When a top Hf atom (originally bonded to 6 F; already out on the surface, 6.3 Å from its lattice site) carrying 3 acac (the surface has 3 F fewer) on fluorinated monoclinic HfO2(-111), with 18.3 F per nm² (in a rebuilt form of the surface, 1.31 nm² cell) is calculated with r2SCAN+rVV10 (remark: crowded by its periodic images; the surface has many rebuilt forms, and lower ones may exist; the surface is metastable, as it has a lower form), the QTAIM charge of the Hf atom is 2.83 e, the total net charge on the ligands (Bader) is -1.81 e, the outward atomic displacement of Hf is -0.03 Å, the shortest Hf–surface bond length is 2.10 Å and the CN of Hf to the surface (remaining bonds, excluding ligands) is 2.